tetragonal MgF2, (001) in-plane biaxial strain of -2% by optB88-vdW → elastic strain energy 5.679 meV per atom, average of the two in-plane principal stresses (tension taken as positive) -4.100 GPa